Computed values

Crystal  Case  Method  Remark  Result
bare (001) surface of C54-TiSi2  Ti atom (bonded to 4 N, and to 2 Si of the surface) of intact adsorbed Ti(NMe2)4, coverage 0.64 per nm²  PBEsol ΔSCF on r2SCAN+rVV10 geometries  its lab check passed, but had no case like this; the thin slab distorts; the surface is metastable, as it has a lower form; partly dissociated, with a bond stretched by over 18%; its calibration, in a metal, may not carry over; less sure for a transition metal in a compound  Ti 2p3/2 binding energy (referenced to the Fermi level, calibrated to one measured line) 454.94 eV
pristine TiN(100)  surface Ti atom (bonded to 5 N, and to Cl of the adsorbate; 0.1 Å below the adsorbate-free surface's top heavy atom; one of 2 alike) beside intact adsorbed HfCp2Cl2, coverage 0.86 per nm²  r2SCAN ΔSCF on r2SCAN+rVV10 geometries  its lab check passed, but had no case like this; its calibration, in a metal, may not carry over  Ti 2p3/2 binding energy (referenced to the Fermi level, calibrated to one measured line) 454.89 eV
OH-terminated anatase TiO2(001) (4.7 terminal OH nm⁻²)  surface Ti atom (bonded to 5 O, and to F of the adsorbate; 1.5 Å below the adsorbate-free surface's top heavy atom) beside reacted HF (split into F (on Ti) and H (on O)), coverage 0.78 per nm²  HSE06 ΔSCF on r2SCAN+rVV10 geometries  its lab check passed, but had no case like this; the real surface's full reconstruction is left out; its calibration, in a metal, may not carry over; other products may be lower; less sure for a transition metal in a compound  EB(Ti 2p3/2) (adsorbate-free surface E_vac = 0, calibrated to one experimental line) 463.74 eV